Simulation summary

GePb9 in R3m by HSE -> calculated band gap 0.0 eV
Ni8Sn in I4/mmm by SOGGA -> calculated band gap 0.0 eV
SnTaAsO6 in P312 by HISS -> calculated band gap 3.2 eV
NaZnP in P4/nmm by r²SCAN -> calculated band gap 1.2 eV
Pt2Au in Fmmm by GGA-PBEsol -> calculated band gap 0.0 eV
Cs6AgAu3I2 in I4mm by HSE -> calculated band gap 1.3 eV
Mg2ZnAs2 in P3m1 by LDA -> calculated band gap 0.4 eV
CsPbCl3 in Pm-3m, on the lattice of CsYbCl3 by M06-SX -> calculated band gap 2.2 eV